| formula | case | method | remark | result |
|---|---|---|---|---|
| the aqueous cleavage of the Ge-Si bond of GeH(SiH3)(OH)-SiH3 (a cluster model of SiGe) by HF2⁻ with NH4⁺ | 3 further explicit waters, etchant at 1 mol/L, its parts already together, direct path with no adduct | ωB97M-V/SMD//B3LYP-D4 | this method missed its lab check; ωB97M-V's barriers for Ge and SiGe are far above those from measured etch rates | free energy of activation ΔG_act (25 °C, max. rise from reactants or any prior minimum) 143.9 kJ mol⁻¹; common logarithm of the transition-state theory (TST) rate per bond per second with 1 molar pre-associated etchant at 25 °C -12.4 |
| aqueous cleavage of the Si-O bond of Si-OH at a bridgehead of the cage Si(OSiH2O)3SiH (a cluster model of SiO2) by H3PO4 | 3 additional explicit H₂O, etchant at 1 mol L⁻¹, associative reaction path | ωB97M-V/C-PCM//B3LYP-D4 | this method missed its lab check | free energy of activation ΔG_act (25 °C, max. rise from reactants or any prior minimum) 64.7 kJ mol⁻¹; log₁₀(k_TST/s⁻¹) per bond (25 °C, [etchant] = 1 M) 1.5 |
| cleavage of the Ti–N bond in Ti(OH)3-NH2 by HO2⁻ in aqueous solution, the O-O bond of the attacking HO2⁻ staying whole, Ti(OH)3-NH2 modelling oxidized Ti nitride surfaces | microsolvated by 3 additional H2O, etchant at 1 M, associative route (new group binds the metal first), not the lowest identified | PBE0-D3(BJ)/SMD//B3LYP-D4 | this method missed its lab check; the metal has fewer neighbors than in many solids, so may react far more easily than its film; the metal may hold too few waters; ωB97M-V's barriers on metals are below measured ones | free energy of activation ΔG_act (25 °C, max. rise from reactants or any prior minimum) 27.8 kJ mol⁻¹ |
| Si-Si bond of the silicon cluster model SiH3-SiH3 undergoing oxidation by HO2⁻ in aqueous solution | no additional explicit water molecules, 1 M etchant, stepwise oxidation | r2SCAN-D4/SMD//B3LYP-D4 | this method missed its lab check; with so few waters the barrier may be far off | free energy of activation ΔG_act (25 °C, max. rise from reactants or any prior minimum) 34.3 kJ mol⁻¹; log₁₀(k_TST/s⁻¹) per bond (25 °C, [etchant] = 1 M) 6.8 |
| reaction of Si(NHSiH3)(NH2)2-NHSiH3 (Si3N4 cluster model) with two HF in water to break the Si–N bond | associative mechanism, 3 additional explicit waters, preformed etchant complex at 1 mol/L | r2SCAN-D4/SMD//B3LYP-D4 | this method missed its lab check; probably overstates the barrier, as another protonated group would leave first; ωB97M-V's Si-N barriers are far below those from measured etch rates | free energy of activation ΔG_act (25 °C, max. rise from reactants or any prior minimum) 45.8 kJ mol⁻¹; common logarithm of the transition-state theory (TST) rate per bond per second with 1 molar pre-associated etchant at 25 °C 4.8 |
| aqueous oxidation of the Si-C bond in Si(OSiH3)2(OH)-CH3, a cluster model of a low-k organosilicate, by H2O2 with F⁻ | nonconcerted oxidation, 3 additional explicit H₂O, 1 M preformed etchant complex | LC-ωPBE-D3(BJ)/SMD//B3LYP-D4 | this method missed its lab check | free energy of activation ΔG_act (25 °C, max. rise from reactants or any prior minimum) 188.2 kJ mol⁻¹; common logarithm of the transition-state theory (TST) rate per bond per second with 1 molar pre-associated etchant at 25 °C -20.2 |
| GeH2(GeH3)-GeH3 + H2O2 reaction in water (Ge–Ge bond oxidation, Ge cluster model) | microsolvated by 6 additional waters, 1 mol/L etchant, concerted oxidation | PBE0-D3(BJ)/SMD//B3LYP-D4 | this method missed its lab check; another saddle is lower in this method; ωB97M-V's barriers for Ge and SiGe are far above those from measured etch rates | free energy of activation ΔG_act (25 °C, max. rise from reactants or any prior minimum) 168.7 kJ mol⁻¹; log₁₀(k_TST/s⁻¹) per bond (25 °C, [etchant] = 1 M) -16.8 |
| Ge-O bond breaking by H2O2(aq), without O-O scission, in SiGe modeled as a Ge(SiH3)3-OH cluster | reactants plus 3 explicit H2O, etchant conc. 1 M, direct non-adduct route | LC-ωPBE-D3(BJ)/SMD//B3LYP-D4 | this method missed its lab check | free energy of activation ΔG_act (25 °C, max. rise from reactants or any prior minimum) 101.8 kJ mol⁻¹; log₁₀(k_TST/s⁻¹) per bond (25 °C, [etchant] = 1 M) -5.0 |
| H3PO4-induced splitting of Si(OH)F2-OSiH3 (SiO2 model cluster) at its Si–O bond under aqueous conditions | 2 additional explicit H₂O, etchant at 1 mol L⁻¹, associative reaction path | ωB97M-V/SMD//B3LYP-D4 | this method missed its lab check | free energy of activation ΔG_act (25 °C, max. rise from reactants or any prior minimum) 46.7 kJ mol⁻¹; log₁₀(k_TST/s⁻¹) per bond (25 °C, [etchant] = 1 M) 4.6; log10 of the dilute-limit bimolecular TST rate constant per bond in M⁻¹ s⁻¹ at 25 °C 4.6 |
| Sn–O bond cleavage in SnF3-OSn(OH)3 (a cluster model of SnO2) by F⁻ in aqueous solution | microsolvated by 3 additional H2O, etchant at 1 M, associative route (new group binds the metal first), not the lowest identified | ωB97M-V/C-PCM//B3LYP-D4 | this method missed its lab check; the metal has fewer neighbors than in many solids, so may react far more easily than its film; the metal may hold too few waters; ωB97M-V's barriers on metals are below measured ones; forms with a further bridge, which can be much lower, were left out | free energy of activation ΔG_act (25 °C, max. rise from reactants or any prior minimum) 95.7 kJ mol⁻¹ |
| oxidation of the Ge-H bond of GeH(SiH3)2-H (SiGe cluster model) by H2O2(aq) with HF(aq) | concerted oxidation pathway, 3 extra explicit waters, 1 mol L⁻¹ pre-associated etchant | PBE0-D3(BJ)/SMD//B3LYP-D4 | this method missed its lab check; B3LYP-D4 and ωB97M-V disagree, so the saddle may be misplaced; ωB97M-V's barriers for Ge and SiGe are far above those from measured etch rates | free energy of activation ΔG_act (25 °C, max. rise from reactants or any prior minimum) 116.9 kJ mol⁻¹; common logarithm of the transition-state theory (TST) rate per bond per second with 1 molar pre-associated etchant at 25 °C -7.7 |
| aqueous cleavage of the Si-O bond of Si(C(CH3)3)(CH3)2-OSiH3 (a cluster model of a silylated oxide or low-k film) by H3PO4 | reactants plus 3 explicit H2O, etchant conc. 1 M, direct non-adduct route | ωB97M-V/SMD//B3LYP-D4 | this method missed its lab check | free energy of activation ΔG_act (25 °C, max. rise from reactants or any prior minimum) 127.9 kJ mol⁻¹; log₁₀(k_TST/s⁻¹) per bond (25 °C, [etchant] = 1 M) -9.6; log10 of the dilute-limit bimolecular TST rate constant per bond in M⁻¹ s⁻¹ at 25 °C -9.6 |